Simulation summary

[GGA-PBE] HfSiC2 (No. 25) (remark: doubtful): avg. Fermi velocity v_F = 5.881 10⁵ m/s
[r²SCAN+rVV10] SnAl2Zr (No. 25) (remark: doubtful): avg. Fermi velocity v_F = 5.079 10⁵ m/s
[LAK] PbCdMg2 (No. 216), using the Li2CdPb cell parameters (remark: doubtful): avg. Fermi velocity v_F = 9.439 10⁵ m/s
[PBE+D3(BJ)] NaCl-type cadmium(II) selenide: avg. Fermi velocity v_F = 4.266 10⁵ m/s, Hill shear modulus = 31.05 GPa, Hill-averaged Young's modulus = 81.04 GPa, total energy with respect to the P3221 structure = 3.25 meV/atom [measured: CdSe (P63mc): shear modulus 15.3 GPa, Young's modulus 50 GPa]